Computed values

MnRb2S2 (space group Ibam)
functional: r2SCAN+rVV10
B/G: 2.89
longitudinal wave velocity: 3.50 km/s
transverse speed of sound: 1.70 km/s
average sound speed v_avg: 1.91 km/s
Debye temperature: 186 K
κ_min: 0.41 W/m-K

filled skutterudite Pt4NdGe12
functional: r2SCAN meta-GGA
remark: metallic, and in good metals electrons carry most of the heat
B/G: 5.46
longitudinal wave velocity: 4.00 km/s
transverse speed of sound: 1.54 km/s
average sound speed v_avg: 1.74 km/s
Debye temperature: 194 K
κ_min: 0.55 W/m-K

CuNiZr (space group I4mm)
functional: r2SCAN meta-GGA
remark: metallic, and in good metals electrons carry most of the heat
B/G: 2.81
longitudinal wave velocity: 5.26 km/s
transverse speed of sound: 2.58 km/s
average sound speed v_avg: 2.90 km/s
Debye temperature: 352 K
κ_min: 0.96 W/m-K

HgAsP (space group R3m)
functional: r2SCAN+rVV10
B/G: 1.92
longitudinal wave velocity: 2.72 km/s
transverse speed of sound: 1.51 km/s
average sound speed v_avg: 1.68 km/s
Debye temperature: 172 K
κ_min: 0.38 W/m-K

ordered Ba0.5Sr0.5AgSb (space group P-3m1)
functional: r2SCAN+rVV10
B/G: 1.52
longitudinal wave velocity: 3.74 km/s
transverse speed of sound: 2.21 km/s
average sound speed v_avg: 2.45 km/s
Debye temperature: 236 K
κ_min: 0.48 W/m-K

TiMgCu2S4 (space group I-42m)
functional: r2SCAN meta-GGA
B/G: 3.56
longitudinal wave velocity: 5.54 km/s
transverse speed of sound: 2.50 km/s
average sound speed v_avg: 2.82 km/s
Debye temperature: 312 K
κ_min: 0.81 W/m-K

La2O2(O2) (space group C2/m)
functional: r2SCAN meta-GGA
B/G: 2.40
longitudinal wave velocity: 5.72 km/s
transverse speed of sound: 2.96 km/s
average sound speed v_avg: 3.31 km/s
Debye temperature: 395 K
κ_min: 1.0 W/m-K

GaS (space group R-3m)
functional: r2SCAN+rVV10
B/G: 1.59
longitudinal wave velocity: 4.13 km/s
transverse speed of sound: 2.41 km/s
average sound speed v_avg: 2.68 km/s
Debye temperature: 286 K
κ_min: 0.64 W/m-K
observed: GaS (hexagonal, P63/mmc): Debye temperature 215 K

Cu4TiSe4 (space group I-42m)
functional: r2SCAN meta-GGA
B/G: 2.13
longitudinal wave velocity: 4.41 km/s
transverse speed of sound: 2.37 km/s
average sound speed v_avg: 2.64 km/s
Debye temperature: 291 K
κ_min: 0.70 W/m-K

Ag2SiTeS4 (space group P1)
functional: r2SCAN+rVV10
B/G: 3.09
longitudinal wave velocity: 3.62 km/s
transverse speed of sound: 1.72 km/s
average sound speed v_avg: 1.94 km/s
Debye temperature: 207 K
κ_min: 0.50 W/m-K

AgSbAsO6 (space group C2/c)
functional: r2SCAN meta-GGA
B/G: 2.26
longitudinal wave velocity: 5.41 km/s
transverse speed of sound: 2.85 km/s
average sound speed v_avg: 3.19 km/s
Debye temperature: 415 K
κ_min: 1.2 W/m-K

trigonal SmH3
functional: r2SCAN meta-GGA
B/G: 1.46
longitudinal wave velocity: 4.92 km/s
transverse speed of sound: 2.94 km/s
average sound speed v_avg: 3.26 km/s
Debye temperature: 443 K
κ_min: 1.3 W/m-K

TaTiCu6S8 (space group P-4m2)
functional: r2SCAN meta-GGA
remark: metallic, and in good metals electrons carry most of the heat
B/G: 1.68
longitudinal wave velocity: 4.07 km/s
transverse speed of sound: 2.35 km/s
average sound speed v_avg: 2.60 km/s
Debye temperature: 283 K
κ_min: 0.65 W/m-K

FeNbAs (space group F-43m)
functional: r2SCAN meta-GGA
B/G: 1.92
longitudinal wave velocity: 6.47 km/s
transverse speed of sound: 3.59 km/s
average sound speed v_avg: 4.00 km/s
Debye temperature: 481 K
κ_min: 1.2 W/m-K

PtZrMg2 (space group F-43m)
functional: r2SCAN meta-GGA
B/G: 1.98
longitudinal wave velocity: 4.89 km/s
transverse speed of sound: 2.68 km/s
average sound speed v_avg: 2.99 km/s
Debye temperature: 340 K
κ_min: 0.83 W/m-K

Al2PdNi (space group P4/mmm)
functional: r2SCAN meta-GGA
remark: metallic, and in good metals electrons carry most of the heat
B/G: 2.45
longitudinal wave velocity: 6.19 km/s
transverse speed of sound: 3.18 km/s
average sound speed v_avg: 3.56 km/s
Debye temperature: 452 K
κ_min: 1.3 W/m-K

K3NpO4(OH)2·2H2O (space group P2_1/c)
functional: r2SCAN meta-GGA
B/G: 2.14
longitudinal wave velocity: 3.87 km/s
transverse speed of sound: 2.08 km/s
average sound speed v_avg: 2.32 km/s
Debye temperature: 300 K
κ_min: 0.84 W/m-K

Mo4W3Nb4 (space group C2/m)
functional: r2SCAN meta-GGA
remark: metallic, and in good metals electrons carry most of the heat
B/G: 2.50
longitudinal wave velocity: 5.64 km/s
transverse speed of sound: 2.88 km/s
average sound speed v_avg: 3.22 km/s
Debye temperature: 377 K
κ_min: 0.98 W/m-K

NiLa2Si3 (space group Fmmm)
functional: r2SCAN meta-GGA
remark: metallic, and in good metals electrons carry most of the heat
B/G: 1.46
longitudinal wave velocity: 5.73 km/s
transverse speed of sound: 3.43 km/s
average sound speed v_avg: 3.80 km/s
Debye temperature: 409 K
κ_min: 0.92 W/m-K

Sc2SiO7C (space group P-1)
functional: r2SCAN meta-GGA
B/G: 2.07
longitudinal wave velocity: 8.32 km/s
transverse speed of sound: 4.51 km/s
average sound speed v_avg: 5.04 km/s
Debye temperature: 694 K
κ_min: 2.1 W/m-K

CaLa7Sc8O24 (space group Pm)
functional: r2SCAN meta-GGA
remark: metallic, and in good metals electrons carry most of the heat
B/G: 2.11
longitudinal wave velocity: 6.95 km/s
transverse speed of sound: 3.74 km/s
average sound speed v_avg: 4.18 km/s
Debye temperature: 526 K
κ_min: 1.4 W/m-K

Pb2(CO3)Cl2 (space group P4/mbm)
functional: r2SCAN meta-GGA
B/G: 2.60
longitudinal wave velocity: 3.39 km/s
transverse speed of sound: 1.71 km/s
average sound speed v_avg: 1.91 km/s
Debye temperature: 215 K
κ_min: 0.54 W/m-K

SnAg2BaSe2S2 (space group C2)
functional: r2SCAN+rVV10
B/G: 2.47
longitudinal wave velocity: 3.35 km/s
transverse speed of sound: 1.72 km/s
average sound speed v_avg: 1.92 km/s
Debye temperature: 193 K
κ_min: 0.43 W/m-K

Pt3RuLa2P4 (space group P-4m2)
functional: r2SCAN meta-GGA
remark: metallic, and in good metals electrons carry most of the heat
B/G: 2.45
longitudinal wave velocity: 4.82 km/s
transverse speed of sound: 2.48 km/s
average sound speed v_avg: 2.78 km/s
Debye temperature: 318 K
κ_min: 0.80 W/m-K

Bi2Sc4PSe (space group P2/m)
functional: r2SCAN meta-GGA
remark: metallic, and in good metals electrons carry most of the heat
B/G: 1.67
longitudinal wave velocity: 4.67 km/s
transverse speed of sound: 2.70 km/s
average sound speed v_avg: 2.99 km/s
Debye temperature: 313 K
κ_min: 0.69 W/m-K

TaYCa2O6 (space group Pc)
functional: r2SCAN meta-GGA
B/G: 1.90
longitudinal wave velocity: 6.24 km/s
transverse speed of sound: 3.47 km/s
average sound speed v_avg: 3.87 km/s
Debye temperature: 489 K
κ_min: 1.3 W/m-K

ordered TiIn0.2Ga0.8 (space group P4/mmm)
functional: r2SCAN meta-GGA
remark: metallic, and in good metals electrons carry most of the heat
B/G: 1.69
longitudinal wave velocity: 5.78 km/s
transverse speed of sound: 3.32 km/s
average sound speed v_avg: 3.69 km/s
Debye temperature: 435 K
κ_min: 1.1 W/m-K

AlGa4Zn3Ca2 (space group P-4m2)
functional: r2SCAN meta-GGA
remark: metallic, and in good metals electrons carry most of the heat
B/G: 1.56
longitudinal wave velocity: 4.93 km/s
transverse speed of sound: 2.90 km/s
average sound speed v_avg: 3.21 km/s
Debye temperature: 359 K
κ_min: 0.84 W/m-K

Sc4MgZn5 (space group P4/mmm)
functional: r2SCAN meta-GGA
remark: metallic, and in good metals electrons carry most of the heat
B/G: 1.65
longitudinal wave velocity: 5.32 km/s
transverse speed of sound: 3.08 km/s
average sound speed v_avg: 3.42 km/s
Debye temperature: 387 K
κ_min: 0.92 W/m-K

ZnCo2Ta (space group Fm-3m)
functional: r2SCAN meta-GGA
remark: metallic, and in good metals electrons carry most of the heat
B/G: 1.81
longitudinal wave velocity: 5.35 km/s
transverse speed of sound: 3.02 km/s
average sound speed v_avg: 3.36 km/s
Debye temperature: 427 K
κ_min: 1.2 W/m-K

MnSrBaS3 (space group Pnma)
functional: r2SCAN+rVV10
B/G: 1.78
longitudinal wave velocity: 4.67 km/s
transverse speed of sound: 2.65 km/s
average sound speed v_avg: 2.95 km/s
Debye temperature: 299 K
κ_min: 0.64 W/m-K

Rh2RuNi (space group P4/mmm)
functional: r2SCAN meta-GGA
remark: metallic, and in good metals electrons carry most of the heat
B/G: 1.72
longitudinal wave velocity: 6.38 km/s
transverse speed of sound: 3.65 km/s
average sound speed v_avg: 4.06 km/s
Debye temperature: 514 K
κ_min: 1.4 W/m-K